Relaxed structures from a DFT study of Sc on Hf's site next to Sr on Hf's site in HfO2 (Pca21)

They can include metastable forms and reference structures, such as a clean host or a free molecule. Learned potentials proposed many of the starting structures, and made any amorphous part.

A periodic cell (Hf46O96ScSr, charge -1), relaxed in HSE06:
144
Lattice="-5.245 -10.0681 5.0615 -5.245 5.0341 -10.1229 5.245 -5.0341 -10.1229" pbc="T T T"
Hf -0.177 -1.212 -17.687
O -1.287 -4.769 -16.526
O -1.417 0.189 -16.412
O -0.695 -2.156 -15.848
Sr -2.636 -6.457 -15.178
Hf 0.127 -3.91 -15.177
Hf -2.454 -1.185 -15.154
O -1.202 -4.825 -13.858
O -3.836 -0.145 -13.916
O -1.224 0.194 -13.886
O -3.988 -5.115 -13.846
O -4.449 -7.813 -13.37
O -4.525 -2.781 -13.393
O 0.701 -2.863 -13.349
O -1.924 -2.157 -13.347
O -1.844 -7.288 -13.067
Hf -5.411 -6.154 -12.667
Hf -2.785 -3.882 -12.682
Hf -2.83 -8.934 -12.595
Hf -0.192 -6.211 -12.629
Hf 2.435 -3.869 -12.644
Hf -0.175 -1.186 -12.643
Hf -2.799 1.202 -12.644
O -1.4 -9.901 -11.38
O -4.006 -5.24 -11.365
O 1.206 -5.216 -11.375
O 3.795 -4.873 -11.374
O -1.409 -4.826 -11.358
O -4.031 -0.151 -11.379
O -1.427 0.21 -11.365
O -4.052 -10.273 -11.344
O -5.949 -7.214 -10.86
O -3.313 -2.85 -10.866
O -5.941 -2.163 -10.855
O -3.36 2.274 -10.879
O 1.926 -2.865 -10.837
O -0.693 -2.151 -10.815
O -3.326 -7.947 -10.748
O -0.649 -7.157 -10.711
Hf -2.472 -11.258 -10.111
Hf -5.097 -8.905 -10.093
Hf 0.181 -8.887 -10.1
Hf -2.444 -6.224 -10.12
Hf 2.764 -6.226 -10.105
Hf 0.16 -3.864 -10.12
Hf -5.023 -3.838 -10.143
Hf -2.449 -1.172 -10.114
Hf -5.082 1.185 -10.11
O -1.232 -9.867 -8.866
O -3.84 -5.236 -8.852
O 1.371 -5.232 -8.854
O -6.436 -4.855 -8.914
O -3.822 -0.173 -8.863
O -6.455 0.153 -8.91
O -3.847 -10.273 -8.838
O 3.922 -4.926 -8.769
O -1.228 -4.832 -8.845
O -1.213 0.192 -8.843
O -4.5 -2.852 -8.367
O -1.924 -12.252 -8.32
O -4.572 -7.921 -8.271
O 0.713 -7.892 -8.316
O 3.338 -7.265 -8.322
O -7.157 -7.197 -8.336
O -1.943 -7.186 -8.266
O 0.72 -2.861 -8.302
O -7.166 -2.164 -8.324
O -1.905 -2.165 -8.302
O -4.539 2.141 -8.297
Hf -7.941 -3.912 -7.786
Hf -0.191 -11.235 -7.623
Hf -2.81 -8.891 -7.589
Hf 2.466 -8.932 -7.553
Hf -5.406 -6.215 -7.582
Hf -0.178 -6.219 -7.598
Hf -2.781 -3.866 -7.599
Hf 2.429 -3.892 -7.579
Hf -5.407 -1.164 -7.582
Hf -0.162 -1.173 -7.588
Hf -2.792 1.164 -7.57
O 1.095 -10.153 -6.419
O -6.65 -4.893 -6.385
O -4.051 -10.252 -6.317
O -1.461 -9.859 -6.339
O -4.01 -5.235 -6.334
O 1.21 -5.229 -6.323
O -9.16 -5.049 -6.253
O -1.393 -4.835 -6.327
O -3.981 -0.234 -6.322
O -1.388 0.194 -6.319
O -8.854 -3.68 -5.873
O -5.876 -2.317 -5.938
O -0.663 -12.155 -5.802
O -3.335 -7.9 -5.755
O 1.928 -7.896 -5.766
O -5.947 -7.205 -5.755
O -0.708 -7.186 -5.776
O -3.266 -2.896 -5.766
O 1.916 -2.864 -5.794
O -0.685 -2.155 -5.77
O -3.336 2.156 -5.779
Hf -2.456 -11.224 -5.085
Hf 0.156 -8.886 -5.06
Hf -2.442 -6.211 -5.066
Hf -5.043 -3.869 -5.077
Hf 0.164 -3.858 -5.061
Hf -2.453 -1.171 -5.071
Hf -5.081 -8.897 -5.05
Hf -7.673 -6.189 -4.99
Sc -0.168 -13.795 -4.791
O -3.845 -10.276 -3.787
O -1.284 -9.862 -3.809
O -3.836 -5.252 -3.792
O -6.46 -4.838 -3.807
O -1.223 -4.83 -3.805
O -3.831 -0.193 -3.799
O -1.214 0.196 -3.791
O -9.139 -5.281 -3.739
O -1.825 -12.34 -3.35
O -4.505 -2.851 -3.287
O -4.547 -7.909 -3.223
O -7.153 -7.21 -3.226
O -1.922 -7.187 -3.238
O 0.692 -2.841 -3.245
O -1.897 -2.158 -3.239
Hf -2.796 -8.886 -2.536
Hf -5.41 -6.203 -2.52
Hf -0.163 -6.185 -2.531
Hf -2.809 -3.869 -2.547
Hf -0.248 -1.183 -2.523
O -4.015 -10.257 -1.264
O -1.397 -9.883 -1.29
O -4.018 -5.226 -1.28
O -1.405 -4.818 -1.282
O -3.305 -7.917 -0.695
O -5.942 -7.206 -0.707
O -3.321 -2.872 -0.748
O -0.691 -2.141 -0.715
Hf -2.436 -11.27 -0.034
Hf -5.071 -8.887 0.002
Hf -2.444 -6.185 -0.026
O -3.826 -5.225 1.234
O -3.839 -10.298 1.263
O -4.495 -7.892 1.794

A periodic cell (Hf46O96ScSr, charge -3), relaxed in HSE06:
144
Lattice="-5.245 -10.0681 5.0615 -5.245 5.0341 -10.1229 5.245 -5.0341 -10.1229" pbc="T T T"
Hf -0.15 -1.174 -17.717
O -1.416 -4.884 -16.452
O -1.247 0.067 -16.341
O -3.307 -2.883 -15.879
O -0.72 -2.26 -15.913
Hf -2.464 -6.228 -15.183
Hf 0.173 -3.876 -15.181
Hf -2.447 -1.169 -15.179
O -3.836 -5.218 -13.915
O -1.215 -4.842 -13.913
O -3.835 -0.204 -13.866
O -1.226 0.212 -13.874
O -1.911 -7.205 -13.374
O -4.53 -2.852 -13.357
O 0.696 -2.862 -13.384
O -1.922 -2.171 -13.372
O -4.529 -7.895 -13.307
Hf -2.801 -8.892 -12.651
Hf -5.413 -6.182 -12.678
Hf 2.455 -3.869 -12.653
Hf -0.169 -6.204 -12.647
Hf -2.793 -3.854 -12.646
Hf -0.183 -1.177 -12.645
Hf -2.806 1.191 -12.639
O -3.968 -10.282 -11.387
O -1.38 -9.868 -11.387
O -4.014 -5.216 -11.369
O 1.204 -5.201 -11.432
O -1.417 -4.858 -11.391
O 3.789 -4.894 -11.437
O -4.03 -0.199 -11.364
O -1.416 0.201 -11.372
O -5.979 -7.226 -10.861
O 1.903 -2.852 -10.861
O -0.752 -2.18 -10.882
O -3.323 -7.908 -10.809
O -0.708 -7.203 -10.832
O -3.337 -2.864 -10.829
O -5.94 -2.166 -10.818
O -3.305 2.148 -10.781
Hf -2.44 -11.242 -10.132
Hf -5.074 -8.921 -10.133
Hf 0.174 -8.891 -10.101
Hf -2.46 -6.205 -10.112
Hf 2.795 -6.185 -10.09
Hf -5.081 -3.868 -10.115
Hf 0.162 -3.867 -10.12
Hf -2.464 -1.169 -10.119
Hf -5.078 1.174 -10.12
O 4.148 -5.003 -8.951
O -3.842 -10.259 -8.868
O -1.226 -9.888 -8.867
O 1.243 -5.369 -8.949
O -1.282 -4.807 -8.853
O -3.854 -0.2 -8.851
O -6.46 0.179 -8.854
O -1.227 0.202 -8.864
O -3.859 -5.232 -8.845
O -6.463 -4.842 -8.844
O 0.563 -2.768 -8.445
O -1.926 -12.242 -8.33
O -4.556 -7.894 -8.299
O -1.923 -7.196 -8.308
O 3.308 -7.228 -8.286
O -4.563 -2.882 -8.294
O -7.166 -2.18 -8.302
O -1.995 -2.124 -8.283
O -4.541 2.15 -8.308
O 0.665 -7.951 -8.245
O -7.173 -7.162 -8.229
Hf -0.18 -11.267 -7.577
Hf -2.802 -8.886 -7.601
Hf 2.449 -8.9 -7.574
Hf -5.414 -6.204 -7.567
Hf -0.16 -6.18 -7.591
Hf -8.064 -3.867 -7.562
Hf -2.797 -3.853 -7.586
Sr 2.528 -3.805 -7.574
Hf -5.421 -1.18 -7.588
Hf -0.181 -1.167 -7.611
Hf -2.799 1.175 -7.595
O -4.05 -10.231 -6.351
O -1.405 -9.855 -6.354
O 1.211 -10.268 -6.323
O -9.246 -5.262 -6.329
O -4.027 -5.217 -6.313
O -6.637 -4.823 -6.315
O -1.424 -4.847 -6.324
O -4.024 -0.198 -6.335
O -1.404 0.206 -6.329
O 1.152 -5.31 -6.219
O -0.716 -12.242 -5.837
O -3.333 -7.884 -5.787
O -0.731 -7.211 -5.753
O -8.552 -2.853 -5.802
O -3.329 -2.865 -5.764
O -5.931 -2.164 -5.76
O -0.711 -2.182 -5.803
O -3.317 2.158 -5.779
O -5.935 -7.18 -5.748
O 1.87 -2.842 -5.441
Hf -2.419 -11.236 -5.091
Hf -5.075 -8.889 -5.062
Hf 0.177 -8.873 -5.079
Hf -7.709 -6.189 -5.054
Hf -2.435 -1.176 -5.069
Sc 0.186 -13.926 -5.025
Hf -2.447 -6.206 -5.049
Hf -5.071 -3.856 -5.048
Hf 0.179 -3.866 -5.015
O -3.842 -10.21 -3.829
O -1.206 -9.717 -3.815
O -9.021 -5.231 -3.767
O -3.832 -5.209 -3.785
O -6.442 -4.846 -3.793
O -1.223 -4.849 -3.779
O -3.83 -0.203 -3.808
O -1.212 0.187 -3.817
O -1.834 -11.985 -3.351
O -1.927 -2.179 -3.273
O -4.533 -7.883 -3.248
O -7.156 -7.204 -3.224
O -1.938 -7.164 -3.206
O -4.544 -2.867 -3.226
O 0.639 -2.915 -3.101
Hf -2.775 -8.902 -2.549
Hf -5.41 -6.203 -2.526
Hf -0.168 -6.206 -2.517
Hf -2.787 -3.85 -2.509
Hf -0.185 -1.162 -2.488
O -4.01 -10.275 -1.283
O -1.383 -9.857 -1.264
O -4.025 -5.23 -1.255
O -1.412 -4.857 -1.253
O -3.318 -7.911 -0.715
O -5.936 -7.204 -0.717
O -3.333 -2.869 -0.702
O -0.727 -2.207 -0.723
Hf -2.44 -11.234 0.038
Hf -5.065 -8.908 -0.011
Hf -2.456 -6.22 0.011
O -3.856 -10.259 1.265
O -3.83 -5.228 1.264
O -4.537 -7.898 1.786

A periodic cell (Hf46O96ScSr, charge -1), relaxed in DD-r2SCAN (21.2% exact exchange):
144
Lattice="-5.2256 -10.0338 5.043 -5.2256 5.0169 -10.086 5.2256 -5.0169 -10.086" pbc="T T T"
Hf -0.181 -1.208 -17.625
O -1.28 -4.751 -16.468
O -1.407 0.19 -16.355
O -0.689 -2.145 -15.781
Sr -2.633 -6.443 -15.128
Hf 0.124 -3.9 -15.123
Hf -2.449 -1.183 -15.101
O -3.832 -0.155 -13.867
O -3.981 -5.106 -13.8
O -1.205 -4.809 -13.814
O -1.23 0.196 -13.838
O -4.447 -7.803 -13.313
O 0.69 -2.863 -13.287
O -4.518 -2.783 -13.331
O -1.925 -2.146 -13.288
O -1.855 -7.249 -12.998
Hf -2.823 -8.907 -12.552
Hf -0.191 -6.189 -12.585
Hf -5.395 -6.14 -12.624
Hf -2.777 -3.876 -12.64
Hf 2.424 -3.86 -12.599
Hf -0.177 -1.183 -12.597
Hf -2.79 1.192 -12.602
O -4.031 -10.247 -11.308
O -1.389 -9.864 -11.34
O -3.986 -5.232 -11.329
O 1.206 -5.207 -11.336
O 3.785 -4.855 -11.335
O -1.397 -4.805 -11.32
O -4.011 -0.156 -11.339
O -1.418 0.213 -11.326
O -5.921 -7.186 -10.807
O -3.297 -2.85 -10.817
O 1.923 -2.865 -10.785
O -5.915 -2.15 -10.804
O -0.687 -2.138 -10.763
O -3.347 2.263 -10.835
O -3.309 -7.932 -10.696
O -0.64 -7.128 -10.661
Hf -2.464 -11.22 -10.075
Hf -5.081 -8.881 -10.058
Hf 0.177 -8.862 -10.065
Hf -2.437 -6.206 -10.088
Hf 2.749 -6.205 -10.068
Hf 0.156 -3.854 -10.084
Hf -5.007 -3.832 -10.111
Hf -2.444 -1.169 -10.079
Hf -5.066 1.179 -10.075
O -6.419 -4.837 -8.886
O -6.442 0.159 -8.878
O -3.842 -10.248 -8.808
O -1.236 -9.832 -8.833
O -3.835 -5.228 -8.825
O 1.357 -5.22 -8.823
O -1.234 -4.814 -8.817
O -3.818 -0.178 -8.833
O -1.22 0.196 -8.813
O 3.901 -4.903 -8.741
O -1.925 -12.206 -8.279
O 0.704 -7.875 -8.277
O -7.137 -7.169 -8.296
O 3.316 -7.234 -8.281
O -4.493 -2.853 -8.328
O 0.704 -2.862 -8.259
O -1.908 -2.152 -8.261
O -7.148 -2.148 -8.282
O -4.53 2.126 -8.258
O -4.563 -7.907 -8.229
O -1.945 -7.159 -8.227
Hf -7.912 -3.898 -7.76
Hf -0.191 -11.2 -7.592
Hf -2.8 -8.867 -7.563
Hf -5.386 -6.197 -7.558
Hf -0.179 -6.199 -7.573
Hf -2.773 -3.857 -7.574
Hf 2.418 -3.88 -7.551
Hf -5.388 -1.16 -7.558
Hf -0.164 -1.169 -7.561
Hf 2.454 -8.907 -7.528
Hf -2.784 1.156 -7.544
O 1.092 -10.121 -6.399
O -6.621 -4.878 -6.367
O -4.031 -10.226 -6.296
O -1.451 -9.828 -6.316
O -3.99 -5.226 -6.315
O 1.21 -5.221 -6.302
O -1.383 -4.816 -6.308
O -3.962 -0.24 -6.303
O -1.379 0.197 -6.297
O -9.132 -5.005 -6.226
O -5.845 -2.303 -5.907
O -0.652 -12.117 -5.765
O -8.773 -3.65 -5.831
O 1.912 -2.866 -5.758
O -3.318 -7.883 -5.723
O 1.924 -7.878 -5.734
O -5.921 -7.175 -5.721
O -0.703 -7.158 -5.746
O -3.249 -2.897 -5.734
O -0.679 -2.142 -5.738
O -3.319 2.139 -5.746
Hf -2.449 -11.19 -5.063
Hf -5.028 -3.863 -5.061
Hf -2.446 -1.169 -5.054
Hf -5.065 -8.872 -5.032
Hf 0.151 -8.861 -5.043
Hf -7.647 -6.167 -4.974
Hf -2.436 -6.191 -5.05
Hf 0.16 -3.85 -5.045
Sc -0.148 -13.782 -4.799
O -3.841 -10.247 -3.775
O -1.288 -9.823 -3.797
O -3.834 -5.242 -3.782
O -6.449 -4.812 -3.794
O -1.229 -4.811 -3.794
O -3.825 -0.201 -3.787
O -1.218 0.197 -3.779
O -9.117 -5.271 -3.734
O -1.842 -12.278 -3.31
O -4.499 -2.851 -3.265
O -4.539 -7.892 -3.197
O -7.136 -7.178 -3.206
O -1.925 -7.156 -3.213
O 0.679 -2.844 -3.223
O -1.897 -2.147 -3.217
Hf -2.786 -8.86 -2.526
Hf -5.392 -6.182 -2.513
Hf -0.164 -6.165 -2.523
Hf -2.8 -3.86 -2.54
Hf -0.246 -1.18 -2.516
O -3.995 -10.231 -1.259
O -1.385 -9.845 -1.287
O -3.996 -5.217 -1.279
O -1.393 -4.796 -1.28
O -3.286 -7.903 -0.674
O -5.914 -7.177 -0.694
O -3.303 -2.873 -0.736
O -0.681 -2.124 -0.701
Hf -2.429 -11.233 -0.035
Hf -5.056 -8.862 0.002
Hf -2.437 -6.163 -0.027
O -3.823 -5.218 1.227
O -3.833 -10.275 1.263
O -4.487 -7.879 1.803

A periodic cell (Hf46O96ScSr, charge -3), relaxed in DD-r2SCAN (21.2% exact exchange):
144
Lattice="-5.2256 -10.0338 5.043 -5.2256 5.0169 -10.086 5.2256 -5.0169 -10.086" pbc="T T T"
Hf -0.147 -1.168 -17.656
O -1.401 -4.861 -16.397
O -1.235 0.07 -16.287
O -3.287 -2.88 -15.814
O -0.708 -2.245 -15.844
Hf -2.454 -6.206 -15.132
Hf 0.173 -3.867 -15.13
Hf -2.437 -1.163 -15.129
O -3.827 -5.206 -13.87
O -1.217 -4.821 -13.867
O -3.828 -0.21 -13.821
O -1.227 0.216 -13.83
O -1.91 -7.173 -13.317
O -4.518 -2.851 -13.3
O 0.689 -2.861 -13.326
O -1.919 -2.156 -13.315
O -4.521 -7.876 -13.248
Hf -2.789 -8.865 -12.609
Hf -5.391 -6.159 -12.635
Hf -0.166 -6.182 -12.605
Hf 2.448 -3.858 -12.611
Hf -2.78 -3.843 -12.605
Hf -0.18 -1.171 -12.604
Hf -2.795 1.185 -12.601
O -1.367 -9.83 -11.35
O 1.212 -5.192 -11.394
O 3.788 -4.868 -11.397
O -1.402 -4.836 -11.354
O -3.945 -10.253 -11.35
O -3.99 -5.204 -11.333
O -4.006 -0.204 -11.328
O -1.401 0.206 -11.337
O -3.303 -7.889 -10.761
O -5.95 -7.195 -10.814
O -0.698 -7.172 -10.785
O -3.316 -2.863 -10.781
O 1.905 -2.85 -10.811
O -5.91 -2.151 -10.769
O -0.741 -2.165 -10.835
O -3.285 2.132 -10.734
Hf -2.43 -11.203 -10.099
Hf -5.054 -8.892 -10.1
Hf 0.174 -8.863 -10.069
Hf -2.449 -6.182 -10.079
Hf 2.786 -6.162 -10.058
Hf -5.061 -3.857 -10.082
Hf 0.164 -3.856 -10.087
Hf -2.453 -1.163 -10.087
Hf -5.059 1.168 -10.089
O 1.235 -5.357 -8.92
O 4.13 -4.984 -8.922
O -3.835 -10.231 -8.84
O -1.228 -9.849 -8.839
O -3.851 -5.22 -8.818
O -6.447 -4.821 -8.818
O -1.283 -4.787 -8.826
O -3.847 -0.206 -8.825
O -6.443 0.184 -8.827
O -1.23 0.206 -8.838
O 0.551 -2.77 -8.404
O -1.924 -12.193 -8.29
O -4.545 -7.875 -8.26
O -1.921 -7.165 -8.27
O -4.551 -2.88 -8.254
O -7.145 -2.165 -8.264
O -4.529 2.134 -8.271
O 0.658 -7.932 -8.207
O 3.291 -7.197 -8.248
O -7.152 -7.129 -8.188
O -1.993 -2.108 -8.243
Hf -0.177 -11.226 -7.553
Hf -2.789 -8.859 -7.578
Hf 2.443 -8.872 -7.551
Hf -0.158 -6.159 -7.566
Hf -2.784 -3.842 -7.562
Sr 2.522 -3.791 -7.552
Hf -5.399 -1.175 -7.566
Hf -0.178 -1.16 -7.588
Hf -2.787 1.168 -7.573
Hf -5.392 -6.181 -7.543
Hf -8.032 -3.857 -7.539
O -4.025 -10.203 -6.332
O 1.217 -10.24 -6.306
O -1.389 -9.815 -6.337
O -9.202 -5.253 -6.312
O -4.003 -5.205 -6.294
O -6.603 -4.801 -6.297
O -1.41 -4.826 -6.305
O -4 -0.204 -6.317
O -1.389 0.211 -6.312
O 1.155 -5.297 -6.203
O -0.705 -12.189 -5.805
O -3.313 -7.865 -5.758
O -8.512 -2.853 -5.773
O -0.699 -2.167 -5.773
O -0.722 -7.179 -5.722
O -5.905 -7.147 -5.718
O -3.309 -2.863 -5.734
O -5.901 -2.149 -5.73
O -3.297 2.142 -5.75
O 1.877 -2.848 -5.405
Hf -2.41 -11.194 -5.075
Hf 0.178 -8.846 -5.067
Hf -2.426 -1.17 -5.056
Sc 0.184 -13.883 -5.015
Hf -5.056 -8.861 -5.048
Hf -7.679 -6.167 -5.04
Hf -2.439 -6.184 -5.034
Hf 0.177 -3.857 -5.001
Hf -5.051 -3.846 -5.033
O -3.838 -10.181 -3.818
O -1.208 -9.677 -3.81
O -8.993 -5.219 -3.759
O -3.824 -5.197 -3.776
O -6.425 -4.824 -3.783
O -1.225 -4.828 -3.77
O -3.822 -0.21 -3.798
O -1.215 0.192 -3.807
O -1.842 -11.927 -3.325
O -1.925 -2.164 -3.253
O -4.522 -7.865 -3.227
O -7.134 -7.173 -3.203
O -1.937 -7.133 -3.184
O -4.532 -2.866 -3.206
O 0.63 -2.914 -3.082
Hf -2.764 -8.875 -2.544
Hf -5.388 -6.18 -2.521
Hf -0.166 -6.185 -2.512
Hf -2.775 -3.839 -2.503
Hf -0.182 -1.157 -2.485
O -3.985 -10.249 -1.282
O -1.368 -9.818 -1.265
O -4.001 -5.218 -1.256
O -1.398 -4.836 -1.254
O -3.298 -7.893 -0.704
O -5.907 -7.173 -0.705
O -3.313 -2.868 -0.691
O -0.718 -2.193 -0.714
Hf -2.43 -11.195 0.033
Hf -5.046 -8.88 -0.014
Hf -2.446 -6.198 0.006
O -3.849 -10.232 1.256
O -3.823 -5.217 1.255
O -4.526 -7.879 1.788

A periodic cell (Hf46O96ScSr, charge -1), relaxed in r2SCAN:
144
Lattice="-5.2462 -10.0603 5.0588 -5.2462 5.0301 -10.1176 5.2462 -5.0301 -10.1176" pbc="T T T"
Hf -0.181 -1.212 -17.682
O -1.288 -4.761 -16.518
O -1.417 0.193 -16.404
O -3.312 -2.87 -15.868
O -0.689 -2.151 -15.829
Sr -2.641 -6.46 -15.179
Hf 0.125 -3.912 -15.174
Hf -2.457 -1.186 -15.151
O -1.208 -4.822 -13.857
O -3.842 -0.158 -13.909
O -1.23 0.197 -13.879
O -3.994 -5.121 -13.842
O -4.467 -7.823 -13.35
O -4.538 -2.79 -13.371
O 0.69 -2.871 -13.329
O -1.935 -2.152 -13.329
O -1.862 -7.271 -13.039
Hf -5.418 -6.154 -12.665
Hf -2.79 -3.885 -12.681
Hf -2.835 -8.932 -12.591
Hf -0.194 -6.206 -12.627
Hf 2.433 -3.871 -12.642
Hf -0.178 -1.187 -12.639
Hf -2.801 1.196 -12.644
O -1.398 -9.888 -11.373
O -4.005 -5.248 -11.362
O 1.205 -5.223 -11.37
O 3.793 -4.867 -11.37
O -1.407 -4.816 -11.355
O -4.031 -0.158 -11.373
O -1.429 0.217 -11.359
O -4.051 -10.275 -11.34
O -3.308 -2.856 -10.851
O -3.358 2.272 -10.869
O -5.943 -7.205 -10.84
O 1.931 -2.872 -10.82
O -5.936 -2.155 -10.836
O -0.689 -2.144 -10.797
O -3.321 -7.952 -10.728
O -0.643 -7.149 -10.695
Hf -2.473 -11.25 -10.108
Hf -5.101 -8.903 -10.091
Hf 0.179 -8.885 -10.097
Hf -2.446 -6.222 -10.121
Hf 2.76 -6.221 -10.102
Hf 0.157 -3.864 -10.119
Hf -5.026 -3.841 -10.144
Hf -2.452 -1.171 -10.113
Hf -5.086 1.181 -10.109
O -1.236 -9.856 -8.859
O -6.441 -4.848 -8.912
O -3.828 -0.181 -8.86
O -6.462 0.158 -8.905
O -3.852 -10.277 -8.833
O -3.846 -5.244 -8.85
O 1.367 -5.235 -8.85
O 3.921 -4.917 -8.766
O -1.234 -4.825 -8.843
O -1.219 0.198 -8.839
O -4.512 -2.86 -8.354
O -1.935 -12.239 -8.304
O -4.582 -7.927 -8.253
O 0.705 -7.894 -8.303
O 3.327 -7.254 -8.306
O -7.167 -7.189 -8.322
O -1.953 -7.178 -8.252
O 0.706 -2.869 -8.285
O -7.18 -2.155 -8.303
O -1.917 -2.158 -8.286
O -4.551 2.131 -8.283
Hf -7.948 -3.912 -7.786
Hf -0.192 -11.232 -7.619
Hf -2.811 -8.89 -7.589
Hf 2.464 -8.931 -7.553
Hf -5.407 -6.212 -7.584
Hf -0.18 -6.215 -7.599
Hf -2.784 -3.867 -7.6
Hf 2.428 -3.89 -7.578
Hf -5.408 -1.163 -7.584
Hf -0.165 -1.172 -7.587
Hf -2.795 1.16 -7.57
O 1.092 -10.148 -6.418
O -6.649 -4.888 -6.385
O -4.052 -10.254 -6.313
O -1.461 -9.851 -6.334
O -4.009 -5.241 -6.333
O 1.212 -5.237 -6.32
O -1.392 -4.827 -6.326
O -3.981 -0.242 -6.322
O -1.388 0.199 -6.316
O -9.172 -5.03 -6.241
O -5.861 -2.305 -5.922
O -0.655 -12.148 -5.785
O -0.703 -7.176 -5.763
O -8.807 -3.647 -5.847
O -3.259 -2.904 -5.752
O 1.921 -2.872 -5.777
O -0.68 -2.149 -5.756
O -3.33 2.146 -5.765
O -3.329 -7.903 -5.739
O -5.941 -7.194 -5.739
Hf -2.459 -11.219 -5.082
Hf -5.084 -8.895 -5.051
Hf 0.151 -8.884 -5.061
Hf -2.444 -6.207 -5.068
Hf -5.047 -3.873 -5.079
Hf 0.161 -3.861 -5.064
Hf -2.455 -1.171 -5.074
Hf -7.675 -6.182 -4.992
Sc -0.148 -13.814 -4.814
O -3.851 -10.276 -3.785
O -1.289 -9.847 -3.808
O -3.844 -5.259 -3.792
O -6.469 -4.823 -3.803
O -1.23 -4.822 -3.804
O -3.837 -0.204 -3.798
O -1.221 0.2 -3.79
O -9.147 -5.289 -3.741
O -1.85 -12.312 -3.321
O -4.518 -2.859 -3.274
O -4.558 -7.911 -3.207
O -7.165 -7.198 -3.215
O -1.933 -7.175 -3.222
O 0.68 -2.852 -3.232
O -1.907 -2.154 -3.228
Hf -2.813 -3.872 -2.55
Hf -2.798 -8.883 -2.537
Hf -5.414 -6.198 -2.523
Hf -0.165 -6.18 -2.533
Hf -0.252 -1.186 -2.527
O -4.015 -10.259 -1.262
O -1.395 -9.869 -1.29
O -4.016 -5.233 -1.28
O -1.403 -4.806 -1.282
O -3.297 -7.923 -0.676
O -5.936 -7.197 -0.696
O -3.314 -2.879 -0.738
O -0.681 -2.129 -0.703
Hf -2.438 -11.263 -0.037
Hf -5.075 -8.886 -0.001
Hf -2.446 -6.18 -0.029
O -3.832 -5.233 1.233
O -3.848 -10.307 1.268
O -4.509 -7.9 1.807
